Calculated properties

Crystal	Symmetry	Case	Method	Remark	Result
W2Mo3S5Se5	Cm, #8	neutral selenium monovacancy (VSe) (site 5 of 5), 30-atom cell, from the pure elements	PET-OMat-S+D3(BJ) (machine-learned potential)	-	formation enthalpy 3.0 eV
Ta5W	Cmmm	(010) surface, 13.9 Å film	r²SCAN+SOC	-	electronic density of states near the Fermi level (within about 0.2 eV) 1.210 states/eV per atom
Zr12Si4O31F	Cm, #8	-	OFR2	-	calculated largest E_g near the Fermi energy 3.820 eV; calculated HOMO-LUMO gap 0.046 eV
YAgPb2S4	P2/m, #10	-	TPSS	-	calculated band-gap energy 1.0 eV
PdSeICl	P-1, #2	ultrathin sheet, 2 layers	HSEsol	doubtful: the cells may differ in a second way, such as a distortion that only some of them made, so their differences needn't come from the stated change	calculated band-gap energy 1.8 eV
InGa3Se4	-	Si substituting for Ga (site 1 of 3) in a sheet, 16.7% Si	DFT (LDA)	-	calculated largest E_g near the Fermi energy 0.955 eV; calculated HOMO-LUMO gap 0.000 eV
ZrReSe4	C2/m, #12	ultrathin sheet, 1 layer	r²SCAN+rVV10	-	calculated band-gap energy 0.0 eV
ordered Cd0.5Hg0.5Se	Cm, #8	-	hybrid DFT (HSE06)	-	formation energy from the elements -0.5 eV per atom
YRhIn	P-62m, #189	(10-10) slab, 12.8 Å film	DFT (LDA)	-	electronic density of states near the Fermi level (within about 0.2 eV) 0.699 states/eV per atom
Ti4Pt4Ge3Si	R3m, #160	vanadium-for-titanium substitution (site 1 of 4), 1 in 12	r²SCAN+rVV10	-	total spin magnetic moment of the cell 1 Bohr magnetons; largest atomic spin magnetic moment 1.336 Bohr magnetons
BaSn2O3	C2/c, #15	-	DFT-PBEsol	-	atomic volume 20 Å^3/atom
FeCoPtNi	R3m, #160	(11-20) slab, 5.2 Å film	hybrid DFT (HSE06)	doubtful: the run may have ended in a false, metastable or unconverged electronic or spin state	magnetic moment 1.6 μB/atom